We ran GGA-PBE on Ti2ZnN (titanium zinc nitride) (P63/mmc) and found that its incompressibility is 140 GPa. When Sc2Ti2B5C (P3m1) is calculated with r2SCAN meta-GGA, the mass density is 4.04 g/cm³, the formation energy ΔEcp relative to the most competing phases is 30 meV atom⁻¹, the cohesive energy Ec is 6.53 eV atom⁻¹ and the density of states at the Fermi energy is 0.33 per eV per atom.